Relaxed structures from a DFT study of an O vacancy near the interface of SiO2 on Si(110)

They can include metastable forms and reference structures, such as a clean host or a free molecule. Learned potentials proposed many of the starting structures, and made any amorphous part.

A periodic cell (H12O145Si304), relaxed in HSE06:
461
Lattice="10.8886 11.5491 0 -10.8886 11.5491 0 -0.1241 0.8352 31.0585" pbc="T T T"
Si 1.492 4.061 0.487
Si -2.927 6.076 0.645
Si -9.377 11.847 0.629
Si 1.513 11.847 0.637
Si 7.935 13.7 0.646
Si 1.531 15.624 0.556
Si 2.847 6.019 0.656
Si 1.435 7.884 0.674
Si 2.73 9.85 0.733
Si -8.157 9.851 0.731
Si -2.959 13.709 0.653
Si -2.928 17.627 0.656
Si 2.875 17.577 0.695
Si 1.448 19.43 0.687
Si -2.829 9.926 0.81
Si 8.066 9.919 0.816
Si -7.987 13.739 0.774
Si 2.914 13.732 0.798
Si -4.202 8.027 0.861
Si 6.684 8.027 0.874
Si -4.264 11.762 0.852
Si 6.63 11.755 0.856
Si -4.214 15.68 0.87
Si 6.681 15.674 0.864
Si 0.027 4.109 2.42
Si 0.03 15.66 2.448
Si 0.013 0.288 2.502
Si -1.382 2.192 2.45
Si -1.369 6.034 2.455
Si 0.012 11.839 2.505
Si -1.381 13.745 2.453
Si -1.368 17.584 2.464
Si -0.005 7.951 2.554
Si -1.347 9.901 2.62
Si -0.002 19.5 2.561
Si -1.345 21.448 2.629
Si 4.053 6.025 2.688
Si -6.892 9.875 2.715
Si 3.997 9.873 2.716
Si 4.077 17.58 2.713
Si -5.503 7.987 2.783
Si 5.373 7.978 2.786
Si -5.548 11.796 2.778
Si 5.351 11.788 2.787
Si 4.066 13.747 2.812
Si -6.838 13.754 2.794
Si -5.491 15.667 2.796
Si 5.41 15.663 2.799
Si 1.285 4.124 4.465
Si -2.697 6.04 4.463
Si 1.298 7.961 4.535
Si -9.594 11.826 4.513
Si 1.295 11.827 4.514
Si -2.705 13.744 4.46
Si 8.188 13.741 4.462
Si 1.29 15.673 4.484
Si -2.7 17.588 4.468
Si 1.299 19.509 4.542
Si 2.652 6.04 4.557
Si -4.057 7.967 4.604
Si 6.825 7.963 4.607
Si -8.253 9.893 4.594
Si -2.706 9.898 4.557
Si 2.636 9.893 4.595
Si 8.182 9.892 4.566
Si -4.07 11.818 4.583
Si 6.824 11.814 4.594
Si -8.255 13.754 4.62
Si 2.638 13.752 4.63
Si -4.054 15.669 4.608
Si 6.842 15.668 4.612
Si 2.657 17.59 4.568
Si -1.387 2.196 6.426
Si -0.038 4.126 6.42
Si -1.389 6.051 6.429
Si -1.389 13.746 6.424
Si -0.038 15.676 6.432
Si -1.391 17.599 6.435
Si -0.034 0.273 6.459
Si 4.057 6.044 6.459
Si -5.462 7.971 6.494
Si -0.032 7.97 6.474
Si 5.425 7.97 6.499
Si -6.831 9.899 6.478
Si -1.381 9.898 6.491
Si 4.058 9.899 6.481
Si -5.464 11.827 6.482
Si -0.033 11.825 6.459
Si 5.427 11.826 6.493
Si -6.832 13.753 6.493
Si 4.06 13.753 6.501
Si -5.458 15.673 6.495
Si 5.433 15.674 6.497
Si 4.059 17.594 6.468
Si -0.033 19.517 6.481
Si -1.383 21.444 6.502
Si 1.339 4.129 8.349
Si -2.755 6.056 8.358
Si 2.706 6.051 8.385
Si -4.117 7.978 8.421
Si 1.349 7.977 8.389
Si 6.771 7.978 8.427
Si -8.182 9.902 8.409
Si -2.756 9.901 8.399
Si 2.709 9.903 8.411
Si 8.133 9.901 8.416
Si -9.545 11.827 8.379
Si -4.115 11.828 8.404
Si 1.346 11.828 8.379
Si 6.775 11.828 8.418
Si -8.188 13.754 8.406
Si -2.753 13.752 8.355
Si 2.703 13.755 8.413
Si 8.136 13.753 8.358
Si -4.112 15.677 8.413
Si 1.339 15.678 8.358
Si 6.778 15.679 8.415
Si -2.757 17.605 8.364
Si 2.704 17.601 8.392
Si 1.345 19.526 8.397
Si -1.384 2.207 10.277
Si -0.026 4.137 10.273
Si -1.383 6.064 10.272
Si 4.062 6.06 10.314
Si -5.469 7.984 10.35
Si -0.013 7.983 10.315
Si -6.832 9.905 10.342
Si -1.378 9.903 10.307
Si 4.06 9.907 10.346
Si -10.913 11.829 10.303
Si -5.473 11.829 10.324
Si -0.022 11.829 10.3
Si 5.419 11.832 10.342
Si -6.833 13.755 10.327
Si -1.384 13.754 10.273
Si 4.057 13.757 10.335
Si -5.472 15.681 10.331
Si -0.028 15.686 10.279
Si 5.416 15.684 10.331
Si -1.386 17.613 10.28
Si 4.057 17.61 10.319
Si -0.019 19.534 10.324
Si -1.383 21.455 10.332
Si 5.422 7.985 10.357
Si 1.334 4.145 12.2
Si -2.739 6.069 12.197
Si 2.702 6.067 12.23
Si -2.728 9.907 12.232
Si -9.561 11.825 12.236
Si -4.098 11.821 12.23
Si 1.332 11.826 12.233
Si -8.211 13.757 12.23
Si -2.747 13.755 12.195
Si 2.678 13.759 12.236
Si 8.14 13.76 12.201
Si -4.097 15.688 12.236
Si 1.33 15.695 12.207
Si 6.787 15.692 12.238
Si -2.743 17.619 12.205
Si 2.692 17.619 12.233
Si -4.101 7.995 12.271
Si 1.342 7.991 12.254
Si 6.789 8 12.282
Si -8.192 9.911 12.27
Si 2.703 9.914 12.275
Si 8.159 9.913 12.269
Si 6.789 11.827 12.256
Si 1.328 19.542 12.267
Si -1.364 2.209 14.095
Si -0.022 4.141 14.12
Si -1.378 6.08 14.109
Si 4.091 6.089 14.134
Si -5.469 11.834 14.143
Si -6.812 13.749 14.114
Si 4.068 13.749 14.127
Si -1.363 13.756 14.09
Si -5.474 15.68 14.146
Si -0.03 15.692 14.124
Si 5.402 15.684 14.144
Si -1.391 17.629 14.123
Si 4.071 17.641 14.14
Si -5.472 8.009 14.203
Si -0.008 7.995 14.19
Si 5.424 8.017 14.216
Si -6.851 9.915 14.218
Si -1.384 9.904 14.165
Si 4.044 9.923 14.227
Si -0.019 11.829 14.161
Si 5.423 11.842 14.177
Si -0.031 19.548 14.206
Si -1.402 21.463 14.224
Si -0.024 23.38 14.166
Si 1.472 4.126 15.942
Si -2.815 6.072 15.962
Si 2.726 6.088 16.03
Si -2.809 9.92 16.043
Si -4.097 11.871 16.046
Si -2.674 13.768 16.017
Si 8.213 13.768 16.023
Si -4.098 15.66 16.046
Si 1.456 15.678 15.952
Si 6.79 15.662 16.033
Si -2.821 17.625 15.985
Si 2.695 17.648 16.036
Si 8.072 9.941 16.135
Si -9.548 11.87 16.09
Si 1.331 11.864 16.099
Si 6.776 11.883 16.105
Si -8.106 13.735 16.053
Si 2.767 13.736 16.063
Si -4.182 8.003 16.183
Si 1.315 7.992 16.159
Si 6.704 8.013 16.207
Si -8.224 9.911 16.167
Si 2.69 9.926 16.186
Si 1.265 19.549 16.184
Si 0.182 4.219 17.836
Si -1.381 5.957 17.772
Si 0.168 15.778 17.849
Si -1.4 17.52 17.809
Si -1.237 2.355 17.909
Si -1.47 9.983 17.946
Si -1.247 13.903 17.915
Si 4.041 5.997 17.971
Si -0.211 7.98 17.992
Si -5.426 11.808 17.986
Si -0.044 11.842 18.029
Si -6.758 13.744 17.994
Si 4.112 13.76 18.007
Si -5.425 15.67 17.999
Si 5.457 15.676 17.977
Si 4.029 17.546 17.957
Si -0.267 19.566 18.042
Si -0.013 23.411 18.028
Si -5.609 7.951 18.147
Si -6.895 9.991 18.143
Si 5.475 11.848 18.081
Si -1.5 21.616 18.075
Si 5.285 7.959 18.174
Si 4.011 10.008 18.186
O -2.296 5.518 19.078
O -2.293 14.32 19.12
O 8.613 14.31 19.131
O -2.309 17.07 19.115
H -7.663 13.75 19.18
H 3.204 13.803 19.19
O 0.998 4.355 19.276
O 3.108 5.929 19.32
O -2.35 10.111 19.338
O -4.466 11.704 19.319
O 6.381 15.682 19.348
O 0.991 15.922 19.284
O 3.115 17.479 19.319
O 0.859 11.625 19.388
O -9.99 11.659 19.386
O 6.414 11.825 19.443
O -4.516 15.681 19.381
O -7.745 10.307 19.531
O 8.621 10.396 19.516
O -4.815 7.679 19.583
O 6.103 7.7 19.598
O 3.123 10.304 19.554
Si -2.927 4.151 19.669
Si -2.932 15.693 19.698
Si 1.904 5.332 20.202
Si -3.459 10.851 20.243
Si 1.906 16.896 20.204
Si 0.276 7.923 20.277
Si -9.104 10.69 20.338
Si 1.751 10.671 20.349
Si 0.288 19.496 20.303
Si 7.422 11.022 20.438
O 1.043 9.275 20.729
O 1.065 20.851 20.726
O 1.045 6.575 20.769
O 1.062 18.146 20.777
H -1.044 7.931 20.933
H -1.016 19.516 20.992
Si -4.788 8.188 21.11
Si 6.134 8.212 21.125
O -4.22 9.7 21.085
O 6.692 9.726 21.104
O -2.605 4.154 21.222
O -2.81 11.892 21.292
O -2.588 15.678 21.25
O 2.482 4.505 21.45
O 2.476 16.067 21.454
O -8.924 11.47 21.728
O 1.917 11.453 21.74
O -6.266 8.233 21.78
O 4.654 8.243 21.797
O -3.926 7.204 22.085
O -3.886 18.775 22.093
O 3.051 13.642 22.334
O -5.951 15.517 22.342
O 4.932 15.492 22.307
O -7.809 13.652 22.381
Si 7.654 12.287 22.501
Si -7.545 15.237 22.516
Si 3.338 15.223 22.496
O 6.581 13.501 22.621
Si -2.173 4.582 22.692
Si -2.166 16.144 22.714
O -1.734 6.144 22.798
Si -3.197 12.374 22.786
O -4.284 13.558 22.785
O -1.698 17.7 22.795
Si -8.811 12.52 22.946
Si 2.056 12.524 22.937
O 9.079 12.802 23.077
O -0.916 3.714 23.184
O -0.943 15.253 23.246
Si -2.814 7.254 23.279
Si 6.075 14.879 23.293
Si -2.77 18.816 23.284
O 0.701 1.666 23.431
Si -6.453 8.335 23.386
Si 4.476 8.358 23.403
O 0.687 13.229 23.431
Si -4.815 14.962 23.366
O -3.53 4.287 23.546
O -2.489 8.842 23.453
O 7.117 11.176 23.537
O -2.435 20.403 23.455
O -3.882 11.15 23.552
O -1.871 12.809 23.567
O -3.537 15.933 23.569
Si -0.75 2.23 23.813
O -7.696 9.273 23.754
O 3.241 9.307 23.773
O 2.936 4.067 24.045
O 4.128 6.889 24.007
O -5.08 8.917 24.033
O 5.855 8.947 24.03
Si -0.697 13.828 23.972
O 2.946 15.574 24.035
O 4.107 18.41 23.984
Si -3.671 9.704 24.19
Si 7.271 9.727 24.183
O -8.207 11.763 24.247
O 2.679 11.79 24.242
H 0.417 9.187 24.591
O 0.812 10.057 24.621
O 0.791 21.611 24.637
O 5.339 14.713 24.741
H 0.369 20.753 24.665
O -3.082 6.814 24.835
Si -8.5 10.253 24.758
Si 2.406 10.278 24.76
O -5.549 14.825 24.812
O -3.033 18.389 24.845
Si -6.993 15.348 25.33
Si 3.929 15.297 25.301
O -1.012 2.399 25.423
Si 3.605 6.699 25.532
Si 3.634 18.205 25.522
O 1.999 6.941 25.64
O -0.782 14.071 25.578
O -3.297 9.93 25.743
O 7.624 9.948 25.741
O 2.03 18.437 25.666
O -0.61 7.095 25.905
O -0.577 18.678 25.931
O 4.08 16.737 26.037
O -1.852 4.825 26.076
O 4.004 5.231 26.084
Si -2.092 6.424 26.062
O -1.815 16.419 26.145
Si -2.063 18.014 26.09
O -7.996 9.992 26.279
O 2.891 10.038 26.292
H -4.254 12.248 26.265
H 6.68 12.261 26.29
O -7.625 14.221 26.282
O 3.288 14.212 26.295
O -6.505 7.804 26.362
O 4.359 7.84 26.375
Si -1.476 3.361 26.653
Si 0.794 7.003 26.714
Si 0.827 18.552 26.736
Si -4.12 10.884 26.776
Si 6.794 10.889 26.779
Si -1.421 14.976 26.756
O -5.561 10.23 26.992
O 5.341 10.252 26.968
Si -6.8 9.233 27.062
Si 4.088 9.275 27.069
O -2.749 6.985 27.424
O -2.75 14.345 27.44
O 8.119 14.317 27.431
O -2.742 18.578 27.44
O -9.478 12.802 27.58
O 1.404 12.833 27.591
O 0.87 5.734 27.68
O 0.984 8.277 27.674
Si -8.218 13.799 27.71
Si 2.676 13.814 27.723
O 0.88 17.297 27.719
O 1.03 19.834 27.682
O -0.364 3.509 27.831
O -0.391 15.114 27.999
O -3.384 10.898 28.212
O 7.515 10.859 28.223
O -0.994 12.019 28.371
O 9.9 11.994 28.37
O 2.178 3.594 28.47
O -1.204 9.424 28.517
O 2.197 15.164 28.483
O -1.178 20.95 28.528
Si 0.779 4.397 28.551
O -7.026 8.846 28.621
O 3.871 8.896 28.63
O -7.112 13.03 28.606
O 3.769 13.03 28.624
Si 0.812 15.982 28.622
O -3.491 4.929 28.736
O -3.502 16.502 28.73
Si -3.465 6.525 28.791
Si -10.311 12.084 28.76
Si 0.573 12.098 28.761
Si -3.427 14.907 28.801
Si 7.467 14.884 28.8
Si -3.467 18.099 28.795
O -4.975 7.107 28.873
Si 0.357 9.162 28.852
O 1.128 10.585 28.915
Si -1.947 10.812 28.89
Si 8.955 10.783 28.898
O -4.948 14.398 28.887
O 5.944 14.382 28.902
O -4.976 18.685 28.87
Si 0.385 20.699 28.866
O 1.143 22.127 28.939
Si -6.125 7.96 29.636
Si 4.76 7.983 29.635
Si -6.078 13.604 29.704
Si 4.809 13.596 29.719
O 0.522 4.763 30.111
O -2.596 6.971 30.096
O -2.581 14.472 30.123
O 8.322 14.45 30.118
O -2.601 18.53 30.107
O -10.18 12.847 30.183
O 0.712 12.846 30.192
O 0.582 16.364 30.175
O 0.482 8.498 30.316
O 0.508 20.025 30.325
O 3.753 6.986 30.422
O 3.768 18.522 30.449
O -2.062 10.889 30.493
O 8.839 10.866 30.501
O -5.372 8.967 30.646
O -5.363 12.444 30.568
O 5.52 12.431 30.581
O 5.51 8.971 30.664
H -7.334 10.69 30.652
H 3.548 10.694 30.652
O -6.9 14.569 30.705
O 3.995 14.565 30.723
H -5.298 16.567 30.798
H 5.59 16.56 30.798
